derived from AMSET without the carriers' screening of phonons (r2SCAN's bands fitted to HSE06's, with spin-orbit coupling), and from the phonons' Boltzmann equation (r2SCAN) predicts that La3Au3Sb4 (I-43d) has a peak figure of merit with electrons at 600 K for the lattice scaled from 300 K of 1.50. derived from AMSET without the carriers' screening of phonons (r2SCAN's bands fitted to HSE06's, with spin-orbit coupling), and from the phonons' Boltzmann equation (r2SCAN+rVV10) predicts that BeZn2O3 (Imm2, orthorhombic) has a peak figure of merit with electrons at 600 K for the lattice scaled from 300 K of 0.0112. derived from AMSET without the carriers' screening of phonons (r2SCAN's bands fitted to HSE06's, with spin-orbit coupling), and from the phonons' Boltzmann equation (r2SCAN) gives Ca3BO3P (P6_3/mmc, hexagonal) a peak figure of merit with electrons at 600 K for the lattice scaled from 300 K of 0.1728. derived from AMSET without the carriers' screening of phonons (r2SCAN's bands fitted to HSE06's, with spin-orbit coupling), and from the phonons' Boltzmann equation (r2SCAN) predicts that MgAg2SiSe4 (I-4, tetragonal) (temperature: 600, bands: hse06, carriers: electrons, doping: 19) has a peak figure of merit with electrons at 600 K for the lattice scaled from 300 K of 0.591.